At the HSE12s level, La₂SiO₅ (C2/c, No. 15) (+3% biaxial strain in the (001) plane, other dimensions held) (remark: doubtful) shows a harmonic average of the effective mass of holes over crystal directions of 2.094 m_0.
At the rVV10 level, C₇H₄BrNS (P2₁, No. 4) (at 3 GPa) shows a harmonic average of the effective mass of holes over crystal directions of 2.115 m_0.
According to DFT-r2SCAN, K2NaGeOF5 (I4mm) has a harmonic average of the effective mass of holes over crystal directions of 2.584 m_0.
According to DFT (LDA), C₄H₉AsO₄S (Pc, No. 7) has a harmonic average of the effective mass of holes over crystal directions of 1.789 m_0.